DFT results

compound  system  method  remark  result
self-trapped hole center in the peroxide configuration (q = +2) in a-InGaZnO4 (quench rate 3 K ps⁻¹)  within a few angstroms of one oxygen site at the valence band top, originally bonded to gallium at 1.80 Å and zinc at 1.91 and 1.98 Å, Fermi level at the conduction band bottom, relative to the film without the defect  DD-PBE0  a learned potential made the glass; not checked against measurements, and a related check on crystals missed; one site in one model  formation energy of the defect in the +2 charge state 4.57 eV
H adatom on Mo(110) precovered with 2.7 N(CH3)2 per nm²  A = 1.12 nm²  rev-vdW-DF2  this method missed its lab check on clean surfaces  ΔE_f (vs. H2(g)) -0.75 eV; adsorption energy difference from the bare surface (positive if weaker) -0.05 eV
CH3N(CH)CH3 adsorbate on the Al/Co-terminated CoAl(110) facet  -  optB88-vdW//rev-vdW-DF2  the same calculation in rev-vdW-DF2 missed its lab check; some starts fell apart, so it may be short-lived  formation energy taking CH4(g), NH3(g) and H2(g) as reference states 2.41 eV
H_i defect in amorphous Ga-Zn oxide, cation ratio Ga:Zn = 5:1  site-averaged, E_F at the CBM, relative to ½H2  DFT (r2SCAN)  a learned potential made the glass; not checked against measurements; some of its traps are shallow in r2SCAN, and may ionise in a larger cell  formation energy of the defect in the -1 charge state 0.62 eV